DFT results

We ran ωB97M(2)//PBE0-D3(BJ) on the gas-phase reaction PbH2 → Pb + H2 (remark: not checked against measurements; the products need a change of spin) and found that its Δ‡H at 298 K (one step) is 92.8 kJ mol⁻¹.

We ran PBE0-D3(BJ)//ωB97X-D3(BJ) on the gas-phase silylation SiH(N(CH3)2)3 + SiH4 → CH3N(CH3)Si(N(CH3)2)(SiH3)N(CH3)CH3 + H2 (remark: not checked against measurements) and found that its ΔH‡(298 K) relative to separated reactants on the singlet surface is 252.6 kJ mol⁻¹.

We ran r2SCAN-D4//ωB97X-D3(BJ) on the gas-phase reaction HfCpCl3 + C6H5OH → Hf(OC6H5)CpCl2 + HCl (second reactant: a molecular model of a phenolic hydroxyl; surface modeled: an oxidised carbon mask, or a resist) (remark: not checked against measurements) and found that its ΔH‡(298 K) relative to separated reactants on the singlet surface is 14.5 kJ mol⁻¹.

When the gas-phase abstraction Ru(Me-amd)2(CO)2 + H → Ru(CH3NC(CH3)NCH2)(Me-amd)(CO)2 + H2 (Me-amd: N,N'-dimethylacetamidinate) is calculated with PBE0-D3(BJ)//ωB97X-D3(BJ) (remark: the same calculation in ωB97M-V missed its lab check on activation energies), the enthalpy of the doublet transition state relative to the separated reactants at 298 K is -10.3 kJ mol⁻¹.

We ran ωB97M-V//PBE0-D3(BJ) on the gas-phase reaction Zn(OMe)2 + H2O → Zn(OH)(OMe) + MeOH (remark: not checked against measurements; the saddle lies below the separated products; the reactants first form a complex; the barrier from the reactants' complex may be much higher) and found that its ΔH^‡ at 298 K for one step, referenced to isolated reactants is -23.7 kJ mol⁻¹, its activation Gibbs energy ΔG‡ at 298 K and 1 bar for a single step, with separated reactants as the zero of energy is 21 kJ mol⁻¹, its activation Gibbs energy ΔG‡ at 500 K and 1 bar for a single step, with separated reactants as the zero of energy is 51 kJ mol⁻¹ and its activation Gibbs energy ΔG‡ at 700 K and 1 bar for a single step, with separated reactants as the zero of energy is 82 kJ mol⁻¹.

We ran PW6B95-D3(BJ)//ωB97X-D3(BJ) on the gas-phase protolysis Ni(tmeda)Cl2 + HCOOH → Ni(tmeda)(HCOO)Cl + HCl (tmeda: tetramethylethylenediamine) (remark: the same calculation in ωB97M-V missed its lab check on activation energies; the saddle lies below the separated products) and found that its H(TS) − H(separated reactants) at 298 K on the triplet (S = 1) surface is 4.5 kJ mol⁻¹.

We ran CCSD(T)//ωB97X-D3(BJ) on the protonolysis reaction CrO2Cl2(g) + HCOOH(g) → CrO2(HCOO)Cl(g) + HCl(g) (remark: the same calculation in ωB97M-V missed its lab check on activation energies; its basis overbinds saddles with such heavy atoms, so the barrier is probably too low) and found that its ΔH‡(298 K) relative to separated reactants on the singlet surface is 50.5 kJ mol⁻¹.

We ran PW6B95-D3(BJ)//ωB97X-D3(BJ) on the gas-phase oxygen transfer MoO3 + CO → MoO2 + CO2 (remark: the same calculation in ωB97M-V missed its lab check on activation energies) and found that its H(TS) − H(separated reactants) at 298 K on the triplet (S = 1) surface is 143.7 kJ mol⁻¹.

When the gas-phase reaction MoOF4 + HOSiH2OSiH2OH → MoO(OSiH2OSiH2OH)F3 + HF (second reactant: a molecular model of a pair of neighbouring silanols; surface modeled: silica) is calculated with PW6B95-D3(BJ)//ωB97X-D3(BJ) (remark: not checked against measurements; a proton relay through the neighboring OH wasn't searched, and can be far lower), the ΔH‡(298 K) relative to separated reactants on the singlet surface is -1.7 kJ mol⁻¹.

We ran ωB97M-V//PBE0-D3(BJ) on the gas-phase reaction InMe2Cl + HF → InMeFCl + CH4 (remark: not checked against measurements; the barrier from the reactants' complex may be much higher) and found that its ΔH^‡ at 298 K for one step, referenced to isolated reactants is 27.1 kJ mol⁻¹, its activation Gibbs energy ΔG‡ at 298 K and 1 bar for a single step, with separated reactants as the zero of energy is 66 kJ mol⁻¹, its activation Gibbs energy ΔG‡ at 500 K and 1 bar for a single step, with separated reactants as the zero of energy is 93 kJ mol⁻¹ and its activation Gibbs energy ΔG‡ at 700 K and 1 bar for a single step, with separated reactants as the zero of energy is 121 kJ mol⁻¹.

We ran r2SCAN-D4//ωB97X-D3(BJ) on the metathesis reaction SiH2Cl2 + Al(C2H5)3 → SiHCl2CH2CH3 + AlH(C2H5)2 in the gas phase (remark: not checked against measurements) and found that its ΔH‡(298 K) relative to separated reactants on the singlet surface is 41.9 kJ mol⁻¹.

When the gas-phase reaction ZrI4 + NH3 → ZrI3(NH2) + HI is calculated with ωB97M-V//PBE0-D3(BJ) (remark: not checked against measurements; the barrier from the reactants' complex may be much higher), the ΔH^‡ at 298 K for one step, referenced to isolated reactants is 73.3 kJ mol⁻¹, the activation Gibbs energy ΔG‡ at 298 K and 1 bar for a single step, with separated reactants as the zero of energy is 111 kJ mol⁻¹, the activation Gibbs energy ΔG‡ at 500 K and 1 bar for a single step, with separated reactants as the zero of energy is 137 kJ mol⁻¹ and the activation Gibbs energy ΔG‡ at 700 K and 1 bar for a single step, with separated reactants as the zero of energy is 163 kJ mol⁻¹.

We ran ωB97M-V//PBE0-D3(BJ) on the gas-phase reaction MoCpMe(CO)3 + H2 → MoCpH(CO)3 + CH4 (remark: not checked against measurements; oxidative addition wasn't searched) and found that its ΔH^‡ at 298 K for one step, referenced to isolated reactants is 200.5 kJ mol⁻¹, its activation Gibbs energy ΔG‡ at 298 K and 1 bar for a single step, with separated reactants as the zero of energy is 230 kJ mol⁻¹, its activation Gibbs energy ΔG‡ at 500 K and 1 bar for a single step, with separated reactants as the zero of energy is 252 kJ mol⁻¹ and its activation Gibbs energy ΔG‡ at 700 K and 1 bar for a single step, with separated reactants as the zero of energy is 274 kJ mol⁻¹.

When the gas-phase reaction BCl2(NiPr2) → BCl2(NHiPr) + propene is calculated with PBE0-D3(BJ) (remark: not checked against measurements), the Δ‡H at 298 K (one step) is 302.2 kJ mol⁻¹ and the one-step activation entropy at 298 K and 1 bar is 21 J/(mol K).

We ran PBE0-D3(BJ)//ωB97X-D3(BJ) on the gas-phase reaction Ru(C2H5)Cp(CO)2 + Si(OH)(CH3)(OSiH3)2 → Ru(OSi(CH3)(OSiH3)2)Cp(CO)2 + C2H6 (second reactant: a molecular model of a silanol beside a methyl; surface modeled: a low-k organosilicate) (remark: not checked against measurements) and found that its ΔH‡(298 K) relative to separated reactants on the singlet surface is 218.6 kJ mol⁻¹.

When the gas-phase reaction Ni(Me-amd)2 → Ni(CH3NC(CH3)NCH2) + HMe-amd (HMe-amd: N,N'-dimethylacetamidine, Me-amd: N,N'-dimethylacetamidinate) is calculated with optB88-vdW//PBE0-D3(BJ) (remark: the same calculation in ωB97M-V missed its lab check on main-group barriers; the saddle lies below the separated products; a bond opens before this saddle, over an unknown barrier), the one-step enthalpy of activation, 298 K is 189.2 kJ mol⁻¹.